DFT (r2SCAN) predicts that GaTaO4 (gallium orthotantalate) (C2/m) (remark: doubtful) has a conduction-band effective mass of 1.61 m_e. DFT (PBEsol) predicts that BaAlBSnO6 (R3) has a conduction-band effective mass of 0.50 m_e. DFT (r2SCAN) predicts that the francium thallium indium bromide Fr2TlInBr6 (Fm-3m) has a conduction-band effective mass of 0.32 m_e. mBJ predicts that SrPbLaTaO6 (Cm) (remark: doubtful) has a conduction-band effective mass of 1.79 m_e.